Relaxed structures from a DFT study of these cases:
- a 2-atom Nb cluster on hydroxylated α-Al2O3(0001), with 15.3 bridging OH per nm²
- a single Nb adatom on hydroxylated α-Al2O3(0001), with 15.3 bridging OH per nm²
- a 3-atom Nb cluster on hydroxylated α-Al2O3(0001), with 15.3 bridging OH per nm²
- a 4-atom Nb cluster on hydroxylated α-Al2O3(0001), with 15.3 bridging OH per nm²
- a 5-atom Nb cluster on hydroxylated α-Al2O3(0001), with 15.3 bridging OH per nm²
- a 6-atom Nb cluster on hydroxylated α-Al2O3(0001), with 15.3 bridging OH per nm²

They can include metastable forms and reference structures, such as a clean host or a free molecule. Learned potentials proposed many of the starting structures, and made any amorphous part.

A slab (Al49H21Nb4O84), relaxed in PBEsol with the first 35 atoms held:
158
Lattice="12.5758 0 0 -6.2879 10.891 0 0 0 26" pbc="T T F"
Al 0.001 0 2
Al 8.085 1.556 2
Al 3.594 3.112 2
Al -0.897 4.668 2
Al 7.187 6.224 2
Al 2.696 7.78 2
Al -1.796 9.336 2
O 11.002 0.59 2.137
O 1.299 1.069 2.137
O 3.871 1.453 2.137
O 6.511 2.146 2.137
O 9.383 2.625 2.137
O -0.621 3.009 2.137
O 2.019 3.702 2.137
O 4.892 4.181 2.137
O 7.464 4.565 2.137
O -2.472 5.258 2.137
O 0.401 5.737 2.137
O 2.972 6.121 2.137
O 5.612 6.814 2.137
O -4.091 7.293 2.137
O -1.519 7.677 2.137
O 1.121 8.369 2.137
O 3.994 8.848 2.137
O 6.565 9.233 2.137
O -3.37 9.925 2.137
O -0.498 10.404 2.137
O 2.074 10.788 2.137
Al 5.39 1.038 3.002
Al 0.899 2.594 3.002
Al 8.984 4.149 3.002
Al 4.492 5.705 3.002
Al 0.001 7.261 3.002
Al -4.49 8.817 3.002
Al 3.594 10.373 3.002
Al 2.693 0.521 3.291
Al 10.78 2.075 3.294
Al 6.29 3.631 3.294
Al 1.798 5.187 3.295
Al -2.695 6.74 3.291
Al 5.389 8.299 3.293
Al 0.902 9.855 3.292
O 4.276 0.071 4.286
O 6.788 0.556 4.288
O 9.601 0.931 4.287
O -0.218 1.626 4.288
O 2.299 2.114 4.29
O 5.108 2.488 4.294
O 7.869 3.175 4.29
O 10.381 3.67 4.29
O 0.617 4.047 4.291
O 3.377 4.735 4.292
O 5.889 5.223 4.289
O 8.703 5.597 4.285
O -1.116 6.291 4.295
O 1.396 6.78 4.29
O 4.212 7.155 4.29
O 6.969 7.847 4.285
O -3.095 8.339 4.283
O -0.282 8.713 4.289
O 2.478 9.4 4.291
O 4.989 9.892 4.285
O -4.772 10.268 4.289
Al -1.798 9.337 5.138
Al 12.57 -0.001 5.166
Al 8.091 1.551 5.168
Al 3.593 3.114 5.172
Al -0.897 4.665 5.174
Al 7.19 6.223 5.156
Al 2.699 7.776 5.167
Al 5.394 1.043 5.618
Al 0.891 2.601 5.623
Al 8.982 4.141 5.625
Al 4.493 5.703 5.631
Al -0.002 7.259 5.624
Al -4.501 8.82 5.62
Al 3.596 10.369 5.629
O 8.363 0.119 6.482
O 11.189 0.473 6.489
O 1.102 0.963 6.468
O 3.874 1.662 6.499
O 6.699 2.028 6.489
O 9.204 2.514 6.485
O -0.621 3.241 6.486
O 2.207 3.589 6.489
O 4.707 4.066 6.493
O 7.459 4.778 6.475
O -2.292 5.144 6.497
O 0.208 5.636 6.496
O 2.972 6.343 6.485
O 5.8 6.702 6.49
O 8.302 7.181 6.46
O -1.538 7.897 6.478
O 1.306 8.257 6.483
O 3.814 8.739 6.491
O 6.555 9.453 6.475
O -3.171 9.841 6.475
O -0.68 10.302 6.485
Al 2.661 0.542 7.382
Al 10.793 2.072 7.418
Al 6.294 3.613 7.424
Al 1.799 5.185 7.42
Al -2.717 6.723 7.41
Al 5.394 8.295 7.435
Al 0.919 9.85 7.419
Al 7.165 6.202 7.729
Al -1.782 9.345 7.687
Al 12.566 0.005 7.759
Al 8.075 1.573 7.757
Al 3.573 3.133 7.77
Al -0.929 4.705 7.771
Al 2.675 7.799 7.752
H -3.944 8.648 8.509
O -4.714 10.422 8.548
O 6.925 0.437 8.631
H 4.892 0.668 8.621
O 9.618 1.079 8.598
O 2.429 1.988 8.611
O 5.117 2.609 8.601
O -2.05 3.556 8.646
O 0.617 4.212 8.607
O 6.027 5.086 8.639
O 8.704 5.779 8.608
O 1.539 6.667 8.639
H -0.555 6.887 8.634
O 4.21 7.315 8.622
O 6.829 7.766 8.568
O -3.013 8.291 8.608
O -0.274 8.841 8.569
O -0.408 1.542 8.652
H 0.363 2.159 8.665
O 7.669 3.095 8.66
H 8.426 3.728 8.702
O 3.172 4.659 8.668
H 3.937 5.282 8.695
O -1.333 6.275 8.668
O 2.281 9.329 8.653
O 5.157 9.77 8.663
H 3.037 9.964 8.672
O -2.128 10.879 8.732
H 7.271 0.126 9.486
H 9.778 1.346 9.514
H 2.633 1.712 9.528
H 5.281 2.866 9.52
H -1.643 3.259 9.476
H 0.806 4.468 9.52
H 6.436 4.83 9.484
H 8.746 6.147 9.529
H 1.952 6.373 9.468
H 4.32 7.638 9.528
H 6.952 7.815 9.548
H -0.21 9.092 9.521
H 5.538 9.568 9.536
H -4.497 10.491 9.516
Nb -2.56 8.229 10.74
Nb -2.06 10.56 10.893
Nb 8.065 7.77 12.019
Nb -3.969 9.943 12.163

A slab (Al49H21Nb4O84), relaxed in rev-vdW-DF2 with the first 35 atoms held:
158
Lattice="12.5758 0 0 -6.2879 10.891 0 0 0 26" pbc="T T F"
Al 0.001 0 2
Al 8.085 1.556 2
Al 3.594 3.112 2
Al -0.897 4.668 2
Al 7.187 6.224 2
Al 2.696 7.78 2
Al -1.796 9.336 2
O 11.002 0.59 2.137
O 1.299 1.069 2.137
O 3.871 1.453 2.137
O 6.511 2.146 2.137
O 9.383 2.625 2.137
O -0.621 3.009 2.137
O 2.019 3.702 2.137
O 4.892 4.181 2.137
O 7.464 4.565 2.137
O -2.472 5.258 2.137
O 0.401 5.737 2.137
O 2.972 6.121 2.137
O 5.612 6.814 2.137
O -4.091 7.293 2.137
O -1.519 7.677 2.137
O 1.121 8.369 2.137
O 3.994 8.848 2.137
O 6.565 9.233 2.137
O -3.37 9.925 2.137
O -0.498 10.404 2.137
O 2.074 10.788 2.137
Al 5.39 1.038 3.002
Al 0.899 2.594 3.002
Al 8.984 4.149 3.002
Al 4.492 5.705 3.002
Al 0.001 7.261 3.002
Al -4.49 8.817 3.002
Al 3.594 10.373 3.002
Al 2.693 0.521 3.299
Al 10.78 2.075 3.302
Al 6.29 3.631 3.302
Al 1.798 5.187 3.303
Al -2.694 6.74 3.299
Al 5.389 8.299 3.301
Al 0.902 9.854 3.3
O 4.274 0.07 4.296
O 6.789 0.556 4.299
O 9.6 0.933 4.297
O -0.219 1.624 4.297
O 2.3 2.114 4.3
O 5.107 2.489 4.303
O 7.868 3.174 4.3
O 10.383 3.67 4.3
O 0.616 4.048 4.301
O 3.376 4.734 4.302
O 5.891 5.223 4.298
O 8.702 5.599 4.295
O -1.117 6.29 4.304
O 1.398 6.779 4.299
O 4.211 7.156 4.299
O 6.968 7.846 4.295
O -3.093 8.339 4.294
O -0.282 8.714 4.299
O 2.478 9.399 4.3
O 4.991 9.892 4.295
O -4.773 10.269 4.299
Al 12.571 0 5.18
Al 8.091 1.551 5.183
Al 3.592 3.114 5.186
Al -0.898 4.665 5.188
Al 7.189 6.223 5.17
Al 2.699 7.776 5.181
Al -1.797 9.337 5.154
Al 5.394 1.044 5.635
Al 0.891 2.602 5.64
Al 8.982 4.141 5.642
Al 4.492 5.703 5.647
Al -0.001 7.259 5.641
Al -4.501 8.821 5.636
Al 3.596 10.37 5.645
O 8.363 0.117 6.502
O 11.188 0.476 6.509
O 1.105 0.965 6.488
O 3.874 1.66 6.52
O 6.698 2.03 6.509
O 9.205 2.514 6.507
O -0.624 3.237 6.508
O 2.206 3.589 6.509
O 4.709 4.067 6.513
O 7.458 4.777 6.496
O -2.292 5.145 6.514
O 0.21 5.636 6.517
O 2.971 6.34 6.507
O 5.799 6.703 6.509
O 8.303 7.185 6.483
O -1.537 7.895 6.499
O 1.307 8.258 6.501
O 3.814 8.74 6.512
O 6.556 9.452 6.496
O -3.174 9.838 6.5
O -0.681 10.303 6.506
Al 2.664 0.54 7.41
Al 10.792 2.071 7.448
Al 1.8 5.183 7.448
Al -2.714 6.724 7.435
Al 0.919 9.849 7.443
Al 6.294 3.614 7.451
Al 5.394 8.295 7.457
Al -1.785 9.344 7.718
Al 12.566 0.005 7.783
Al 8.075 1.573 7.784
Al 3.575 3.133 7.794
Al -0.927 4.702 7.796
Al 7.166 6.204 7.755
Al 2.675 7.797 7.778
O 9.615 1.081 8.631
O 2.429 1.992 8.639
O 5.117 2.616 8.633
O 0.617 4.21 8.638
O 8.706 5.777 8.631
O 6.833 7.772 8.595
H -3.933 8.634 8.562
O -0.273 8.844 8.596
O -4.719 10.425 8.581
O 6.921 0.44 8.656
H 4.894 0.649 8.659
O -0.408 1.537 8.685
H 0.355 2.158 8.712
O 7.671 3.094 8.69
O -2.056 3.562 8.672
H 8.425 3.725 8.742
O 3.172 4.655 8.698
O 6.026 5.096 8.669
H 3.933 5.278 8.741
O -1.329 6.266 8.699
O 1.531 6.672 8.665
H -0.55 6.872 8.676
O 4.21 7.316 8.653
O -3.003 8.285 8.652
O 2.281 9.325 8.683
O 5.151 9.775 8.686
H 3.035 9.955 8.717
O -2.131 10.873 8.767
H 7.241 0.159 9.531
H -1.698 3.295 9.534
H 6.403 4.851 9.531
H 1.9 6.407 9.522
H -0.176 9.073 9.546
H -4.531 10.521 9.547
H 9.773 1.325 9.553
H 2.624 1.744 9.565
H 5.276 2.861 9.558
H 0.804 4.439 9.559
H 8.76 6.106 9.56
H 4.31 7.615 9.569
H 6.883 7.801 9.578
H 5.49 9.592 9.579
Nb -2.56 8.219 10.823
Nb -2.073 10.563 10.972
Nb 8.044 7.741 12.095
Nb -4.005 9.939 12.235

A slab (Al49H21Nb5O84, net moment 1 μB), relaxed in r2SCAN+rVV10 with the first 35 atoms held:
159
Lattice="12.5758 0 0 -6.2879 10.891 0 0 0 26" pbc="T T F"
Al 0.001 0 2
Al 8.085 1.556 2
Al 3.594 3.112 2
Al -0.897 4.668 2
Al 7.187 6.224 2
Al 2.696 7.78 2
Al -1.796 9.336 2
O 11.002 0.59 2.137
O 1.299 1.069 2.137
O 3.871 1.453 2.137
O 6.511 2.146 2.137
O 9.383 2.625 2.137
O -0.621 3.009 2.137
O 2.019 3.702 2.137
O 4.892 4.181 2.137
O 7.464 4.565 2.137
O -2.472 5.258 2.137
O 0.401 5.737 2.137
O 2.972 6.121 2.137
O 5.612 6.814 2.137
O -4.091 7.293 2.137
O -1.519 7.677 2.137
O 1.121 8.369 2.137
O 3.994 8.848 2.137
O 6.565 9.233 2.137
O -3.37 9.925 2.137
O -0.498 10.404 2.137
O 2.074 10.788 2.137
Al 5.39 1.038 3.002
Al 0.899 2.594 3.002
Al 8.984 4.149 3.002
Al 4.492 5.705 3.002
Al 0.001 7.261 3.002
Al -4.49 8.817 3.002
Al 3.594 10.373 3.002
Al 2.698 0.521 3.278
Al 10.778 2.077 3.279
Al 6.288 3.629 3.283
Al 1.798 5.186 3.283
Al -2.693 6.742 3.281
Al 5.39 8.297 3.277
Al 0.898 9.855 3.28
O 4.277 0.064 4.278
O 6.787 0.56 4.274
O 9.596 0.933 4.28
O -0.218 1.626 4.273
O 2.297 2.116 4.276
O 5.106 2.489 4.278
O 7.868 3.179 4.282
O 10.383 3.671 4.282
O 0.612 4.044 4.284
O 3.379 4.731 4.282
O 5.891 5.228 4.284
O 8.701 5.601 4.283
O -1.113 6.289 4.283
O 1.4 6.781 4.281
O 4.21 7.154 4.279
O 6.971 7.841 4.282
O -3.093 8.335 4.279
O -0.282 8.71 4.281
O 2.477 9.401 4.275
O 4.99 9.898 4.272
O -4.774 10.268 4.269
Al 0.001 0.003 5.12
Al 2.696 7.781 5.143
Al 8.078 1.555 5.155
Al 3.597 3.107 5.159
Al -0.901 4.67 5.16
Al 7.192 6.219 5.156
Al -1.792 9.334 5.151
Al 5.39 1.035 5.617
Al 0.899 2.603 5.61
Al 8.979 4.15 5.618
Al 4.489 5.693 5.613
Al 0 7.26 5.62
Al -4.485 8.814 5.602
Al 3.581 10.385 5.609
O 1.11 0.966 6.449
O 3.804 8.741 6.437
O 6.559 9.448 6.436
O -3.182 9.814 6.447
O 8.349 0.117 6.455
O 11.195 0.5 6.461
O 3.868 1.673 6.462
O 6.696 2.031 6.468
O 9.194 2.517 6.464
O -0.618 3.221 6.486
O 2.207 3.589 6.466
O 4.709 4.07 6.472
O 7.458 4.792 6.472
O -2.286 5.145 6.472
O 0.218 5.626 6.475
O 2.976 6.337 6.466
O 5.795 6.703 6.483
O 8.288 7.189 6.481
O -1.521 7.896 6.469
O 1.309 8.256 6.478
O -0.677 10.294 6.468
Al 5.371 8.296 7.337
Al 2.705 0.509 7.393
Al 10.764 2.089 7.397
Al 6.29 3.619 7.402
Al 1.804 5.17 7.404
Al -2.69 6.737 7.406
Al 0.901 9.852 7.41
Al 0.014 0.024 7.654
Al 8.075 1.562 7.73
Al 3.57 3.114 7.739
Al -0.908 4.693 7.741
Al 7.158 6.237 7.737
Al 2.681 7.763 7.709
Al -1.816 9.355 7.718
O 9.637 1.107 8.541
H 7.625 8.361 8.524
O 2.331 9.318 8.549
O 5.161 9.786 8.549
O -4.778 10.407 8.522
O 6.951 0.439 8.618
O 2.411 1.988 8.57
O 5.114 2.648 8.571
O 7.66 3.089 8.622
O -2.053 3.56 8.586
O 0.625 4.202 8.581
O 3.173 4.638 8.633
O 6.032 5.121 8.618
O 8.695 5.782 8.585
O -1.331 6.207 8.637
O 1.563 6.65 8.62
O 4.232 7.364 8.584
O 6.802 7.836 8.65
O -2.974 8.237 8.574
O -0.289 8.883 8.591
H 4.243 10.114 8.605
O -2.225 10.869 8.611
H 4.796 0.614 8.659
O -0.379 1.51 8.71
H 0.39 2.12 8.664
H 8.412 3.704 8.652
H 3.933 5.242 8.683
H -0.594 6.839 8.691
H 7.255 0.278 9.516
H 9.766 1.08 9.508
H 2.575 1.726 9.485
H 5.269 2.85 9.494
H -1.875 3.333 9.5
H 0.8 4.434 9.494
H 6.372 4.852 9.475
H 8.881 5.99 9.5
H 1.945 6.372 9.458
H 4.261 7.738 9.482
H -2.74 8.059 9.488
H -0.201 9.172 9.501
H 2.381 9.439 9.51
H -4.635 10.644 9.481
Nb 6.176 9.233 10.532
Nb 12.105 0.784 10.996
Nb 4.013 10.066 11.901
Nb -4.727 10.674 12.052
Nb 5.905 9.912 13.205

A slab (Al49H21Nb5O84, net moment 1 μB), relaxed in r2SCAN+rVV10 with the first 35 atoms held:
159
Lattice="12.5758 0 0 -6.2879 10.891 0 0 0 26" pbc="T T F"
Al 0.001 0 2
Al 8.085 1.556 2
Al 3.594 3.112 2
Al -0.897 4.668 2
Al 7.187 6.224 2
Al 2.696 7.78 2
Al -1.796 9.336 2
O 11.002 0.59 2.137
O 1.299 1.069 2.137
O 3.871 1.453 2.137
O 6.511 2.146 2.137
O 9.383 2.625 2.137
O -0.621 3.009 2.137
O 2.019 3.702 2.137
O 4.892 4.181 2.137
O 7.464 4.565 2.137
O -2.472 5.258 2.137
O 0.401 5.737 2.137
O 2.972 6.121 2.137
O 5.612 6.814 2.137
O -4.091 7.293 2.137
O -1.519 7.677 2.137
O 1.121 8.369 2.137
O 3.994 8.848 2.137
O 6.565 9.233 2.137
O -3.37 9.925 2.137
O -0.498 10.404 2.137
O 2.074 10.788 2.137
Al 5.39 1.038 3.002
Al 0.899 2.594 3.002
Al 8.984 4.149 3.002
Al 4.492 5.705 3.002
Al 0.001 7.261 3.002
Al -4.49 8.817 3.002
Al 3.594 10.373 3.002
Al 2.694 0.52 3.281
Al 10.783 2.076 3.279
Al 6.287 3.633 3.28
Al 1.797 5.186 3.284
Al -2.694 6.742 3.283
Al 5.392 8.297 3.282
Al 0.899 9.852 3.278
O 4.273 0.066 4.275
O 6.787 0.563 4.273
O 9.598 0.933 4.27
O -0.214 1.62 4.278
O 2.296 2.116 4.275
O 5.105 2.49 4.28
O 7.867 3.182 4.274
O 10.381 3.671 4.277
O 0.614 4.044 4.279
O 3.377 4.736 4.282
O 5.892 5.227 4.282
O 8.697 5.6 4.285
O -1.113 6.287 4.282
O 1.399 6.783 4.284
O 4.209 7.157 4.284
O 6.972 7.844 4.284
O -3.091 8.337 4.281
O -0.28 8.71 4.279
O 2.479 9.396 4.282
O 4.992 9.89 4.279
O -4.773 10.266 4.281
Al 8.086 1.559 5.121
Al -1.795 9.336 5.143
Al 3.587 3.111 5.155
Al -0.895 4.662 5.159
Al 7.184 6.225 5.161
Al 2.7 7.774 5.156
Al -6.283 10.89 5.151
Al 5.378 1.05 5.609
Al 0.898 2.591 5.617
Al 8.983 4.158 5.61
Al 4.488 5.706 5.618
Al -0.003 7.248 5.613
Al -4.492 8.816 5.62
Al 3.6 10.37 5.602
O 8.355 0.112 6.436
O 11.191 0.478 6.448
O 9.194 2.521 6.449
O -0.687 10.296 6.437
O 1.12 0.96 6.468
O 3.858 1.674 6.455
O 6.704 2.056 6.462
O -0.625 3.229 6.463
O 2.204 3.587 6.469
O 4.703 4.073 6.464
O 7.467 4.777 6.487
O -2.285 5.145 6.466
O 0.217 5.626 6.472
O 2.967 6.348 6.472
O 5.799 6.701 6.473
O 8.303 7.183 6.475
O -1.517 7.893 6.465
O 1.303 8.258 6.483
O 3.796 8.746 6.482
O 6.564 9.453 6.47
O -3.182 9.811 6.478
Al 0.88 9.85 7.337
Al 2.699 0.517 7.41
Al 10.789 2.064 7.393
Al 6.272 3.645 7.396
Al 1.798 5.175 7.403
Al -2.688 6.726 7.403
Al 5.394 8.293 7.407
Al 12.558 0.019 7.717
Al 8.096 1.579 7.656
Al 3.583 3.119 7.73
Al -0.922 4.67 7.739
Al 7.176 6.249 7.742
Al 2.667 7.792 7.737
Al -1.812 9.318 7.708
O 6.955 0.449 8.548
O 9.593 1.071 8.521
O 5.145 2.665 8.54
H 3.131 9.918 8.525
O -2.157 10.876 8.547
H 6.034 0.77 8.601
O -0.428 1.534 8.612
O 2.462 1.994 8.62
O 10.495 3.543 8.57
O 0.622 4.204 8.572
O 3.169 4.645 8.622
O 6.031 5.116 8.586
O 8.709 5.758 8.582
O -1.319 6.194 8.632
O 1.541 6.676 8.619
O 4.203 7.338 8.585
O 6.754 7.764 8.637
O -2.928 8.206 8.62
O -0.26 8.918 8.583
O 2.309 9.392 8.65
O 5.111 9.793 8.574
O -4.779 10.441 8.594
H 0.303 2.171 8.66
O 7.706 3.065 8.712
H 8.477 3.672 8.666
H 3.921 5.258 8.653
H -0.559 6.798 8.684
H 7.491 8.395 8.693
H 4.167 0.094 9.512
H 9.733 1.303 9.482
H 2.769 1.834 9.517
H 5.276 2.629 9.507
H 10.656 3.28 9.486
H 0.773 4.408 9.495
H 6.21 4.887 9.5
H 8.883 5.993 9.494
H 1.884 6.405 9.473
H 4.39 7.547 9.501
H -2.545 7.928 9.457
H -0.235 9.292 9.482
H 5.346 9.615 9.488
H -4.699 10.744 9.5
Nb 1.674 10.78 10.532
Nb 7.608 2.331 10.994
Nb 5.788 0.714 11.893
Nb 9.625 1.328 12.052
Nb 7.664 0.562 13.204

A slab (Al49H21Nb5O84, net moment 1 μB), relaxed in r2SCAN+rVV10 with the first 35 atoms held:
159
Lattice="12.5758 0 0 -6.2879 10.891 0 0 0 26" pbc="T T F"
Al 0.001 0 2
Al 8.085 1.556 2
Al 3.594 3.112 2
Al -0.897 4.668 2
Al 7.187 6.224 2
Al 2.696 7.78 2
Al -1.796 9.336 2
O 11.002 0.59 2.137
O 1.299 1.069 2.137
O 3.871 1.453 2.137
O 6.511 2.146 2.137
O 9.383 2.625 2.137
O -0.621 3.009 2.137
O 2.019 3.702 2.137
O 4.892 4.181 2.137
O 7.464 4.565 2.137
O -2.472 5.258 2.137
O 0.401 5.737 2.137
O 2.972 6.121 2.137
O 5.612 6.814 2.137
O -4.091 7.293 2.137
O -1.519 7.677 2.137
O 1.121 8.369 2.137
O 3.994 8.848 2.137
O 6.565 9.233 2.137
O -3.37 9.925 2.137
O -0.498 10.404 2.137
O 2.074 10.788 2.137
Al 5.39 1.038 3.002
Al 0.899 2.594 3.002
Al 8.984 4.149 3.002
Al 4.492 5.705 3.002
Al 0.001 7.261 3.002
Al -4.49 8.817 3.002
Al 3.594 10.373 3.002
Al 2.694 0.52 3.28
Al 10.782 2.076 3.281
Al 6.289 3.633 3.281
Al 1.797 5.185 3.279
Al -2.695 6.742 3.283
Al 5.393 8.298 3.281
Al 0.899 9.854 3.279
O 4.279 0.063 4.277
O 6.791 0.563 4.286
O 9.596 0.932 4.284
O -0.219 1.621 4.276
O 2.296 2.114 4.268
O 5.111 2.486 4.282
O 7.866 3.178 4.287
O 10.378 3.671 4.28
O 0.61 4.045 4.273
O 3.378 4.734 4.271
O 5.895 5.226 4.278
O 8.697 5.6 4.285
O -1.116 6.29 4.282
O 1.398 6.783 4.275
O 4.211 7.156 4.275
O 6.974 7.845 4.282
O -3.092 8.338 4.282
O -0.282 8.716 4.282
O 2.478 9.402 4.284
O 4.993 9.894 4.278
O -4.771 10.265 4.281
Al 3.586 3.111 5.146
Al 2.702 7.772 5.145
Al -1.799 9.335 5.144
Al 0.003 0 5.154
Al 8.09 1.56 5.151
Al -0.898 4.663 5.157
Al 7.186 6.226 5.161
Al 5.387 1.053 5.607
Al 0.892 2.596 5.608
Al 8.983 4.156 5.618
Al 4.492 5.704 5.611
Al -0.006 7.249 5.605
Al -4.492 8.816 5.622
Al 3.602 10.369 5.611
O 1.102 0.958 6.446
O 3.857 1.658 6.444
O 2.203 3.592 6.441
O 4.699 4.066 6.441
O 8.355 0.116 6.474
O 11.186 0.476 6.464
O 6.712 2.029 6.504
O 9.198 2.524 6.479
O -0.625 3.236 6.457
O 7.462 4.774 6.486
O -2.288 5.15 6.473
O 0.215 5.629 6.462
O 2.97 6.343 6.453
O 5.804 6.701 6.46
O 8.305 7.186 6.477
O -1.514 7.91 6.464
O 1.308 8.246 6.455
O 3.809 8.737 6.465
O 6.565 9.453 6.468
O -3.177 9.819 6.484
O -0.678 10.321 6.473
Al 0.9 9.818 7.315
Al 2.659 0.529 7.384
Al 10.808 2.079 7.401
Al 6.255 3.637 7.39
Al 1.799 5.177 7.387
Al -2.688 6.746 7.405
Al 5.399 8.29 7.396
Al 12.557 0.013 7.732
Al 8.104 1.576 7.723
Al 3.562 3.124 7.715
Al -0.913 4.693 7.736
Al 7.167 6.239 7.746
Al 2.683 7.773 7.721
Al -1.8 9.352 7.714
H 4.792 0.721 8.524
O 5.124 2.623 8.499
O 9.644 1.11 8.555
O -0.405 1.546 8.611
O 2.428 2 8.552
H 0.367 2.137 8.646
O -2.043 3.565 8.609
H 8.454 3.762 8.616
O 0.63 4.215 8.554
O 3.167 4.651 8.594
O 6.012 5.104 8.563
H 3.919 5.263 8.635
O 8.714 5.775 8.58
O -1.313 6.221 8.623
O 1.539 6.673 8.594
O 4.219 7.318 8.563
O 6.757 7.76 8.632
O -2.913 8.247 8.632
O -0.24 8.929 8.555
O 2.325 9.338 8.604
O 5.127 9.778 8.6
H 3.152 9.861 8.576
O -4.763 10.448 8.582
O 4.117 0.02 8.652
O 7.721 3.112 8.7
H -0.547 6.819 8.665
H 7.498 8.387 8.697
O 7.107 0.425 8.784
H 1.511 10.693 9.119
H 9.759 1.313 9.489
H 2.705 1.786 9.477
H 5.184 2.68 9.485
H -1.704 3.293 9.467
H 0.849 4.34 9.477
H 6.05 4.915 9.514
H 8.851 5.98 9.507
H 1.859 6.402 9.457
H 4.402 7.503 9.484
H -2.542 7.934 9.463
H -0.145 9.244 9.467
H 5.462 9.536 9.468
H -4.629 10.744 9.497
Nb 7.336 2.939 10.946
Nb 4.287 0.122 10.994
Nb 6.742 0.802 11.026
Nb 2.965 1.56 12.031
Nb 4.983 2.529 12.168

A slab (Al49H21Nb5O84, net moment 3 μB), relaxed in r2SCAN+rVV10 with the first 35 atoms held:
159
Lattice="12.5758 0 0 -6.2879 10.891 0 0 0 26" pbc="T T F"
Al 0.001 0 2
Al 8.085 1.556 2
Al 3.594 3.112 2
Al -0.897 4.668 2
Al 7.187 6.224 2
Al 2.696 7.78 2
Al -1.796 9.336 2
O 11.002 0.59 2.137
O 1.299 1.069 2.137
O 3.871 1.453 2.137
O 6.511 2.146 2.137
O 9.383 2.625 2.137
O -0.621 3.009 2.137
O 2.019 3.702 2.137
O 4.892 4.181 2.137
O 7.464 4.565 2.137
O -2.472 5.258 2.137
O 0.401 5.737 2.137
O 2.972 6.121 2.137
O 5.612 6.814 2.137
O -4.091 7.293 2.137
O -1.519 7.677 2.137
O 1.121 8.369 2.137
O 3.994 8.848 2.137
O 6.565 9.233 2.137
O -3.37 9.925 2.137
O -0.498 10.404 2.137
O 2.074 10.788 2.137
Al 5.39 1.038 3.002
Al 0.899 2.594 3.002
Al 8.984 4.149 3.002
Al 4.492 5.705 3.002
Al 0.001 7.261 3.002
Al -4.49 8.817 3.002
Al 3.594 10.373 3.002
Al 2.698 0.518 3.279
Al 10.777 2.076 3.281
Al 6.289 3.63 3.282
Al 1.797 5.187 3.283
Al -2.691 6.742 3.282
Al 5.389 8.297 3.279
Al 0.897 9.854 3.283
O 4.276 0.064 4.278
O 6.789 0.56 4.278
O 9.594 0.934 4.279
O -0.216 1.616 4.283
O 2.294 2.111 4.279
O 5.1 2.489 4.276
O 7.867 3.184 4.279
O 10.381 3.671 4.278
O 0.615 4.041 4.281
O 3.376 4.731 4.283
O 5.89 5.228 4.279
O 8.698 5.603 4.277
O -1.108 6.288 4.282
O 1.403 6.781 4.285
O 4.208 7.156 4.281
O 6.971 7.848 4.279
O -3.089 8.338 4.277
O -0.277 8.709 4.28
O 2.478 9.401 4.282
O 4.989 9.897 4.276
O -4.773 10.271 4.277
Al 6.288 10.884 5.139
Al 8.079 1.562 5.16
Al 3.589 3.108 5.151
Al -0.899 4.668 5.159
Al 7.19 6.227 5.15
Al 2.697 7.779 5.159
Al -1.787 9.331 5.153
Al 5.391 1.035 5.612
Al 0.892 2.595 5.604
Al 8.98 4.162 5.612
Al 4.493 5.701 5.609
Al 0.011 7.253 5.628
Al -4.484 8.815 5.603
Al 3.577 10.377 5.601
O 6.685 2.057 6.449
O 6.557 9.468 6.441
O 8.363 0.127 6.472
O 11.167 0.491 6.477
O 1.116 0.971 6.489
O 3.866 1.665 6.463
O 9.167 2.522 6.458
O -0.637 3.218 6.456
O 2.207 3.565 6.477
O 4.71 4.073 6.467
O 7.46 4.809 6.467
O -2.285 5.157 6.456
O 0.225 5.614 6.479
O 2.979 6.328 6.47
O 5.804 6.704 6.465
O 8.307 7.19 6.462
O -1.507 7.898 6.472
O 1.322 8.254 6.489
O 3.813 8.746 6.461
O -3.184 9.808 6.462
O -0.684 10.291 6.454
Al 2.719 0.497 7.395
Al 10.711 2.087 7.373
Al 6.296 3.662 7.384
Al 1.813 5.162 7.404
Al -2.679 6.747 7.415
Al 5.404 8.296 7.358
Al 0.901 9.867 7.404
Al -0.015 0.038 7.702
Al 3.628 3.071 7.722
Al -0.936 4.676 7.737
Al 7.204 6.264 7.725
Al 2.698 7.753 7.737
Al -1.776 9.34 7.726
Al 8.008 1.611 7.75
H 0.131 2.402 8.412
O 10.474 3.543 8.54
O 6.812 7.829 8.531
H -4.657 9.423 8.466
H 4.181 9.856 8.513
H 9.434 0.178 8.583
O 6.949 0.429 8.596
O -0.413 1.609 8.581
O 5.171 2.688 8.552
O 7.648 3.157 8.602
H 8.432 3.731 8.649
O 0.627 4.129 8.552
O 3.151 4.563 8.628
O 5.995 5.196 8.628
O 8.714 5.783 8.578
O -1.317 6.193 8.626
O 1.578 6.629 8.617
O 4.248 7.449 8.619
O -2.931 8.242 8.591
O -0.244 8.9 8.604
O 2.393 9.375 8.551
O 5.149 9.79 8.596
O -4.779 10.391 8.587
O -2.176 10.888 8.564
H 6.021 0.703 8.683
O 9.552 1.141 8.671
O 2.523 1.95 8.693
H -0.573 6.811 8.714
H 1.725 2.499 8.756
H 3.968 5.052 8.762
H 4.657 6.617 8.875
H 3.799 0.021 9.507
H 5.291 2.741 9.502
H 10.592 3.302 9.49
H 0.719 4.23 9.518
H 6.339 4.873 9.468
H 8.921 5.936 9.501
H 1.851 6.38 9.505
H -2.695 8.037 9.501
H 6.635 7.983 9.478
H -0.142 9.276 9.485
H 2.312 9.443 9.526
Nb -0.332 1.662 10.907
Nb 5.132 9.933 10.883
Nb -4.896 10.441 10.859
Nb 10.039 0.822 11.015
Nb 2.212 1.592 11.049
